r²SCAN+rVV10 run on BaB2S4 (space group Cc, No. 9) finished: calculated E_g = 2.9 eV
r²SCAN+rVV10 run on Na2Te2 (space group P6_3/mmc, No. 194) finished: calculated smallest direct gap = 0.48 eV
r2SCAN run on C11b WSi2, (001) surface plane finished: workfunction = 4.6 eV [experimental value: WSi2 (I4/mmm): work function 4.7 eV (approximate mid-value of reported values)]
r2SCAN run on InB15As8P8 (space group C2), (010) surface finished: surface energy γ = 1.5 J m⁻²
the study of doping limits (r²SCAN+rVV10, against HSE06's band edges) run on BaAu2GeSe4 (space group C222_1, No. 20) finished: n-type Fermi-level pinning position below the conduction band edge = 0.52 eV
r²SCAN+U run on Rb2NaCeF6 (space group Fm-3m, No. 225) finished: density = 4.02 g/cc, decomposition energy (negative if stable) = 42 meV atom⁻¹
r2SCAN run on BiSe2 (space group P2_1/c, No. 14), treated as non-magnetic finished: atomic volume = 28 Å³ per atom
HSE06 run on Ba3Y2O6 (space group I4/mmm, No. 139) finished: net magnetization = 0.0 Bohr magnetons per atom
r2SCAN run on MnCo3Ge2 (space group P-3m1, No. 164) finished: shear modulus μ = 87 GPa, Young's modulus E = 227 GPa
r2SCAN run on Ag2GeSe2S (space group Cmc21) finished: shear modulus μ = 13 GPa, Young's modulus E = 37 GPa
r2SCAN run on ErPd3Zn2 (space group P-3m1) finished: density = 10.65 g/cc, decomposition energy (negative if stable) = 47 meV atom⁻¹, D(E_F) = 0.38 per eV per atom
GW (G₀W₀@r²SCAN) run on Mg2ZrO4 (space group C2/m, No. 12), start: r²SCAN finished: calculated E_g = 6.6 eV
r2SCAN run on MnFeGa2 (space group P4/mmm, No. 123), (110) surface plane finished: workfunction = 4.1 eV
HSE06 run on BiNiO4 (space group I4_1md, No. 109) finished: atomic volume = 12 Å³ per atom
r²SCAN+rVV10 run on AgCuZnSiTe4 (space group I-4, No. 82), (102) surface plane finished: surface energy γ = 0.5 J m⁻²
r2SCAN run on ZrNi4Pd (space group F-43m, No. 216), (100) surface plane finished: surface energy γ = 2.4 J m⁻²